Formula	Case	Method	Remark	log10 of the site-normalized net reaction rate in s⁻¹ at 150 °C, with competing channels neglected	log10 of the site-normalized net reaction rate in s⁻¹ at 250 °C, with competing channels neglected	log10 of the site-normalized net reaction rate in s⁻¹ at 350 °C, with competing channels neglected
amorphous SiO2 with 4.1 OH per nm²	reaction [C6H4N3]* + HfCp(NMe2)3 → NMe2* + [C6H4N3]Hf(C5H5)(NMe2)2 (HfCp(NMe2)3 = (cyclopentadienyl)tris(dimethylamido)hafnium) at a full inhibitor layer of benzotriazole (bound by benzotriazole + OH* → C6H4N3* + H2O; 2.1 per nm²), 1.45 nm² cell, gas at 10 Pa	transition-state theory on r2SCAN+rVV10	not checked against measurements; an unconfirmed saddle; one patch of a glass that a learned potential made; the separated products may be too high; the slab has a lower form; with estimated vibrations	-8.9	-8.2	-7.7